Calculated properties

1. a-InGaZnO (In:Ga:Zn = 1:4:1), Ga atom (neighbours O at 1.87, 1.88, 1.90, 2.01 and 2.21 Å; nearest metal Ga at 3.08 Å; 4.47 Å from the defect) at an O vacancy (charge +1; the missing O was bonded to 1 In and 2 Ga; nearest metals Ga at 1.8 Å, Ga at 2.0 Å, In at 3.1 Å, Ga at 3.2 Å and Zn at 3.3 Å): DFT (r2SCAN) (remark: a learned potential made the glass; this form is never the stable one in HSE06) s-channel spin population in the atom's projector augmented-wave sphere 0.004 electrons, n_p↑ − n_p↓ within the atomic PAW sphere 0.002 electrons, atomic d spin population ρ_d within the PAW radius 0.001 electrons
2. In-Ga-O in the amorphous phase (In:Ga at. ratio 1:1), O atom (bonded to 2 In and 1 Ga; 3.51 Å from the defect) at an O vacancy (charge +2; the missing O was bonded to 2 In and 1 Ga; nearest metals In at 2.2 Å, In at 2.4 Å, Ga at 2.8 Å, Ga at 3.1 Å and Ga at 3.4 Å): DFT (r2SCAN) (remark: not checked against measurements; a learned potential made the glass; includes a lasting rearrangement of the glass; without the cell's charged background, about 0.2 eV higher per unit of positive charge; with the core hole its sign may differ) O 1s binding energy shift in the initial-state approximation, relative to the O mean in the pristine film 0.20 eV, O 1s binding energy shift without final-state effects, relative to the same atom in the absence of the defect 0.19 eV
3. Al3Zr (I4/mmm), Al on Zr's site, D023 structure: LAK + defect scattering theory (remark: not checked against measurements) isotropic average of the dilute-limit defect resistivity per at.% 40.9 μΩ cm per at.%
4. silicon (Fd-3m), ordered alloy with B on 1 of 8 Si sites, electrically neutral P-43m cell of Si7B, shear loading along [11-2] on (111), fully relaxed apart from the imposed shear: DFT (r2SCAN) (remark: on a k-mesh that may miss the band edges) calculated E_g at a shear strain of 0% (highest filled to lowest empty state, 0 if the solute contributes carriers) 0.00 eV, calculated E_g at a shear strain of 1.4% (highest filled to lowest empty state, 0 if the solute contributes carriers) 0.00 eV, calculated E_g at a shear strain of 3.5% (highest filled to lowest empty state, 0 if the solute contributes carriers) 0.00 eV, calculated E_g at a shear strain of 7% (highest filled to lowest empty state, 0 if the solute contributes carriers) 0.00 eV, calculated E_g at a shear strain of 10.5% (highest filled to lowest empty state, 0 if the solute contributes carriers) 0.00 eV, calculated E_g at a shear strain of 14% (highest filled to lowest empty state, 0 if the solute contributes carriers) 0.00 eV
5. Ta(NtBu)(NEtMe)3 adsorbed on bare Cu(111), 0.67 intact molecules per nm²: r2SCAN+rVV10 shortest bond from adsorbate Ta to surface Cu 2.87 Å, shortest bond from adsorbate N to surface Cu 2.06 Å, largest Ta-N bond length change upon adsorption 0.240 Å, largest C-N bond length change upon adsorption 0.025 Å, largest C-H bond length change upon adsorption -0.010 Å
6. yttrium and tantalum co-doped tetragonal-phase HfO2 (P42/nmc), at 3.12% and 3.12% of cation sites, respectively, cell and ions relaxed to zero stress, single Hf30YTaO64 SQS cell: DFT (r2SCAN) (remark: the same calculation in r2SCAN+rVV10 missed its lab check; the tetragonal cell is distorted, and is tetragonal only on average; the cell is held, and may deform if free) orientationally averaged static dielectric constant, clamped cell 59.2, lowest principal static κ at fixed strain 18.5, middle principal static relative permittivity at fixed strain 62.5, highest principal static relative permittivity at constant strain 96.7
7. a-Al2O3 slab with 7.2 surface OH per nm², MoF6 adsorbed on a full inhibitor layer of bis(dimethylamino)dimethylsilane (bound by SiMe2(NMe2)2 + H* → SiC4H12N* + C2H7N; 1.8 per nm²), less one molecule per cell,, surface cell area 1.11 nm²: r2SCAN+rVV10 (remark: not checked against measurements; includes a rearrangement of the surface; one patch of a glass that a learned potential made; the slab has a lower form) E_ads of the molecule (negative = bound) -1.27 eV
8. Ga2O3 with an amorphous structure, hydroxyl's O at interstitial H (charge +1): LAK ΔSCF on r2SCAN geometries (remark: a learned potential made the glass; without the cell's charged background, about 0.2 eV higher per unit of positive charge; some sites include a lasting rearrangement of the glass) mean O 1s binding energy of 16 sites minus that of all O atoms in the defect-free film 1.48 eV, ΔBE(O 1s) relative to the O mean in the defect-free film (min of 16 sites) 0.84 eV, E_b(O 1s, highest of 16 sites) − E_b(O 1s, defect-free film mean) 2.05 eV